First-principles data

When AuScO2 in R-3m, no. 166 is calculated with PBEsol+U (remark: without LO-TO splitting), the highest optical phonon frequency at Γ is 662 cm⁻¹.

When IrCu4Al5 in P4/mmm, no. 123 is calculated with HSE06 hybrid DFT (remark: without LO-TO splitting), the highest optical phonon frequency at Γ is 391 cm⁻¹.

We ran PET-OMat-S (machine-learned potential) on IrFe5 in C2/m, no. 12 (remark: without LO-TO splitting) and found that its highest optical phonon frequency at Γ is 240 cm⁻¹.

We ran GFN1-xTB (tight binding) on NiSi2 in Fm-3m (-1.5% biaxial strain in the (001) plane) (remark: without LO-TO splitting) and found that its highest optical phonon frequency at Γ is 208 cm⁻¹.

When C8H12N4 in P-1, no. 2 (pressure: 0.5 GPa) is calculated with r2SCAN+D3(BJ) (remark: without LO-TO splitting), the highest optical phonon frequency at Γ is 3165 cm⁻¹.

When TaSi6CGe6 in R3m, no. 160 is calculated with MACE-MPA-0 (machine-learned potential) (remark: without LO-TO splitting), the highest optical phonon frequency at Γ is 587 cm⁻¹.

We ran DFT (PBEsol) on Mo4Pt5Pd in P4/mmm, no. 123 (remark: without LO-TO splitting) and found that its highest optical phonon frequency at Γ is 249 cm⁻¹.

We ran DFT (PBEsol) on Hf3Ni in Cmcm (remark: without LO-TO splitting) and found that its highest optical phonon frequency at Γ is 202 cm⁻¹.

When Ru3Al2Si in Cmmm, no. 65 is calculated with MACE-MPA-0 (machine-learned potential) (remark: without LO-TO splitting), the highest optical phonon frequency at Γ is 341 cm⁻¹.

We ran PET-OMAD-S (machine-learned potential) on Cu2GeP2 in I-42d, no. 122 (remark: without LO-TO splitting) and found that its highest optical phonon frequency at Γ is 402 cm⁻¹.

We ran PET-MAD-S 1.6 (machine-learned potential) on Al3B4N6As in R3m (remark: without LO-TO splitting) and found that its highest optical phonon frequency at Γ is 1230 cm⁻¹.

We ran MACE-MPA-0 (machine-learned potential) on BaHfSb2O8 in C2/m, no. 12 (remark: without LO-TO splitting) and found that its highest optical phonon frequency at Γ is 812 cm⁻¹.

When C16H30Si2 in P-1, no. 2 (pressure: 1.5 GPa) is calculated with r2SCAN+D3(BJ) (remark: without LO-TO splitting), the highest optical phonon frequency at Γ is 3149 cm⁻¹.

When Ti4InCN2 in P-6m2, no. 187 is calculated with MACE-MPA-0 (machine-learned potential) (remark: without LO-TO splitting), the highest optical phonon frequency at Γ is 550 cm⁻¹.

We ran PET-OMat-S (machine-learned potential) on AuPd2NiSn2 in P3m1 (remark: without LO-TO splitting) and found that its highest optical phonon frequency at Γ is 189 cm⁻¹.

We ran PET-OMat-S+D3(BJ) (machine-learned potential) on C10H12O8 in P-1, no. 2 (remark: without LO-TO splitting) and found that its highest optical phonon frequency at Γ is 3132 cm⁻¹.